{"formula": "AgGeSiP3", "sg": "Cm", "case": "P on Si's site, in the growth that favours it most", "xc": "r2SCAN with HSE06 band edges", "formation energy with Fermi level at valence band top (charge 0) [eV]": 1.23, "formation energy with Fermi level at valence band top (charge -1) [eV]": 1.34, "formation energy with Fermi level at valence band top (charge -2) [eV]": 1.96, "formation energy with Fermi level at valence band top (charge -3) [eV]": 2.61}
{"formula": "Tb3WO6(BO3)", "sg": "P6_3", "case": "magnesium incorporated on the terbium sublattice (MgTb), under the most favorable growth conditions for the defect", "xc": "r2SCAN with HSE06 band edges", "remark": "further charges may be stable", "formation energy with Fermi level at valence band top (charge +1) [eV]": 1.39, "formation energy with Fermi level at valence band top (charge 0) [eV]": 2.43, "formation energy with Fermi level at valence band top (charge -1) [eV]": 3.65}